{"formula": "sodium interstitial in amorphous Ti42C17N41", "case": "geometry-optimized from the largest cavities, site average", "xc": "PBEsol on r²SCAN geometries", "remark": "the same calculation in r2SCAN missed its lab check; a learned potential made the glass; single hops understate the barrier to diffusion", "barrier of the easiest single hop [eV]": 0.93, "solution energy at the easiest hop's saddle (against bulk Na) [eV]": 0.68}
{"formula": "germanium interstitial in amorphous WN", "case": "geometry-optimized from the largest cavities, site average", "xc": "r²SCAN", "remark": "this method missed its lab check; a learned potential made the glass; some hops end in hardly any well; single hops understate the barrier to diffusion", "barrier of the easiest single hop [eV]": 1.71, "solution energy at the easiest hop's saddle (against bulk Ge) [eV]": 3.01}